[GGA-PBEsol] Ni₃C (P6₃22), (112̄0)-oriented surface, 9.0 Å thick: E_surf = 2.6 J m⁻²